Task: estimate the r2SCAN+rVV10 result for MeSO3H adsorbed on Ru(0001), with a quarter layer of O in hcp hollows (2×2) (coverage 0.99 per nm², intact) (remark: at best metastable, as a reacted form is lower in r2SCAN+rVV10).
Answer: shortest O-Ru bond length between adsorbate and surface 2.17 angstrom, minimum H···O distance of the O–H···O hydrogen bonds donated by the adsorbate 1.52 angstrom, largest-magnitude change in S-O bond length on adsorption (signed) -0.059 angstrom and largest-magnitude change in O-H bond length on adsorption (signed) 0.056 angstrom

Q: What does rev-vdW-DF2 give for SiMe3(OMe) adsorbed on bare RuAl(110) (coverage 1.00 × 10¹⁴ cm⁻², molecular state) (remark: at best metastable, as a reacted form is lower in r2SCAN+rVV10)?
A: The shortest O-Ru bond length between adsorbate and surface is 2.38 angstrom.

Task: estimate the vdW-DF2 result for atomic O adsorbed on bare RuO2(110) (coverage 0.85 per nm²) (remark: may include a change of the slab's magnetic state).
Answer: shortest O-Ru bond length between adsorbate and surface 1.73 angstrom